compound & space group & system & method & remark & ΔE$_f$ [eV] \\
\hline
Mg2HgZn3Te6 & P3m1 & neutral Zn-on-Mg antisite (site 2 of 2), 36-atom cell, from the pure elements & HSE06 & - & 0.83 \\
monoclinic Sr$_2$CuP$_2$O$_8$ & No. 12 & neutral vacant oxygen site (site 1 of 3), 26-atom cell, μ$_i$ = μ$_i$(pure element) & r2SCAN & not the ground state & 4.84 \\
rhombohedral CdOsF$_6$ & No. 148 & neutral vacant cadmium site, 32-atom cell, μ$_i$ = μ$_i$(pure element) & r2SCAN & doubtful: the run may have ended in a false, metastable or unconverged electronic or spin state & 1.72 \\
CaY2ZrP4 & P2/m & neutral Y vacancy (site 1 of 2), 32-atom cell, from the pure elements & LDA & doubtful: it includes the strain energy of another functional's geometry & 6.68 \\
tetragonal NbPd$_6$Cu & No. 123 & neutral copper antisite on the niobium site, 32-atom cell, μ$_i$ = μ$_i$(pure element) & PBEsol & - & 2.18 \\
Zr$_2$TiPdTe$_8$ & - & neutral titanium antisite on the zirconium site (site 2 of 2) in a sheet, 36-atom cell, μ$_i$ = μ$_i$(pure element) & r2SCAN & - & 0.70 \\
monoclinic I & No. 13 & neutral iodine self-interstitial, 32-atom cell, μ$_i$ = μ$_i$(pure element) & LDA & doubtful: it includes the strain energy of another functional's geometry & 0.97 \\
tetragonal NaAgGa$_2$S$_4$ & No. 82 & neutral sulfur antisite on the silver site, 32-atom cell, μ$_i$ = μ$_i$(pure element) & WC & doubtful: it includes the strain energy of another functional's geometry & 1.66 \\
monoclinic ordered In$_{0.4}$Al$_{0.6}$P$_{0.4}$As$_{0.6}$ & No. 8 & neutral vacant aluminum site (next to 2 As and 2 P), 30-atom cell, μ$_i$ = μ$_i$(pure element) & PET-OMat-S (machine-learned potential) & - & 4.19 \\
ZrReS$_4$ & - & neutral vacant rhenium site in a sheet, 36-atom cell, μ$_i$ = μ$_i$(pure element) & r2SCAN+SOC & doubtful: it includes the strain energy of another functional's geometry & 3.37 \\
triclinic Cd$_3$Zn$_3$S$_4$Se$_2$ & No. 1 & neutral selenium self-interstitial, 36-atom cell, μ$_i$ = μ$_i$(pure element) & r2SCAN & - & 1.72 \\
rhombohedral La$_2$Rh$_3$Zn & No. 166 & neutral zinc antisite on the rhodium site, 24-atom cell, μ$_i$ = μ$_i$(pure element) & PBEsol & - & 0.62 \\